- H in fcc Rh: grain-boundary diffusion, Σ9 (114)[1-10] symmetric tilt: r2SCAN meta-GGA (remark: this method missed its lab check) segregation energy, E_seg, with respect to the most stable bulk site in Rh (negative for attraction) -0.21 eV